DFT results

A Co$_\text{Ru}$ center in tetragonal RuIrSi$_4$ (No. 123) (1 out of 4) was studied in DFT (PBE), where its density of states within about 0.4 eV of the Fermi energy equals 0.473 states/eV per atom.

Zr substituting for Hf in Hf2Ti3CN4 (R-3m) (16.7% Zr) was studied in SCAN, where its density of states within about 0.4 eV of the Fermi energy equals 0.363 states/eV per atom.

A Sb$_\text{Si}$ center in tetragonal Fe$_2$Si (No. 139) (1 out of 9) was studied in DFT (PBEsol), where its density of states within about 0.4 eV of the Fermi energy equals 0.872 states/eV per atom, its spin polarization near the Fermi level equals -15.86 %, its net μ$_{spin}$ per cell equals 29.82 μ_B and its highest spin magnetic moment among all atomic sites equals 1.811 μ_B.

Within DFT (PBE), B substituting for C in HfTaC2 (R-3m) (1 in 14) is found to have a density of states within about 0.4 eV of the Fermi energy of 0.272 states/eV per atom.

Zr substituting for Nb (site 3 of 4) in Nb4AsP3 (Pmm2) (under -2% of biaxial strain in the (001) plane ({001} on the underlying tetragonal axes), 12.5% Zr) was studied in DFT (PBEsol), where its density of states within about 0.4 eV of the Fermi energy equals 0.435 states/eV per atom.

Zr substituting for Hf in Hf (Cmcm) (under +0.75% of biaxial strain in the (10-10) plane, 12.5% Zr) was studied in DFT-LDA, where its density of states within about 0.4 eV of the Fermi energy equals 0.942 states/eV per atom.

A Ge$_\text{As}$ center in hexagonal PtAs (No. 194) (with 12.5% germanium) was studied in r2SCAN meta-GGA, where its density of states within about 0.4 eV of the Fermi energy equals 0.456 states/eV per atom.

A neutral N vacancy (site 4 of 4) in WMoN2 (P3m1) (32-atom cell) was studied in DFT-LDA, where its density of states within about 0.4 eV of the Fermi energy equals 0.421 states/eV per atom.

Within DFT-LDA, a V$_\text{W}^{×}$ center (6-fold site) in trigonal HfWN$_2$ (No. 143) (periodic cell with 36 atoms) is found to have a density of states within about 0.4 eV of the Fermi energy of 0.246 states/eV per atom.

An As$_\text{Si}$ center in cubic NiSi$_2$ (No. 225) (1 out of 16) was studied in WC, where its density of states within about 0.4 eV of the Fermi energy equals 0.292 states/eV per atom.

monoclinic Ta$_2$MoReS$_8$ (No. 8) was studied in r2SCAN+rVV10 (remark: doubtful), where its density of states within about 0.4 eV of the Fermi energy equals 0.236 states/eV per atom.

Within RPBE, a Te$_\text{Sb}$ center (site 1 of 2) in trigonal Ga$_3$AsSb$_2$ (No. 156) (1 out of 8) is found to have a density of states within about 0.4 eV of the Fermi energy of 0.122 states/eV per atom.